Computed values

| compound | space group | system | method | result |
|---|---|---|---|---|
| TeO3 | R-3c | Ru substituting for Te, 1 in 8 | MACE-MPA-0 (machine-learned potential) | energy of substitution 1.38 eV |
| LaIrSn3 | - | (100) film, about 10 Å thick (on the ordered crystal's own axes) | HSE12 | workfunction 4.24 eV |
| Cu4YMg | F-43m, #216 | - | r²SCAN-L | average DOS within approximately ±0.4 eV of the Fermi level 0.448 states/eV per atom |
| RhInBi | F-43m | (110) surface, 20.5 Å film | r²SCAN | ⟨d_NN⟩ 2.771 Å; film thickness t from the outermost nuclear positions 18.64 Å; shortest interatomic distance 2.640 Å |
| MoN | P63/mmc | Rh substituting for Mo (site 1 of 2), 1 in 16 | GGA-PBEsol | average DOS within approximately ±0.4 eV of the Fermi level 0.429 states/eV per atom |
| Mg3Ga | P-6m2 | (11-20) surface, 7.9 Å film | HSE | workfunction 3.56 eV |
| Hg2Cd3STe4 | P1, #1 | (010)-oriented surface, 9.0 Å thin film | HSE | ⟨d_NN⟩ 2.679 Å; film thickness t from the outermost nuclear positions 7.487 Å; shortest interatomic distance 2.480 Å |
| GaPt2Zr2 | C2/c, #15 | (100)-oriented surface, 4.4 Å thin film | HSEsol | calculated E_g 0.00 eV |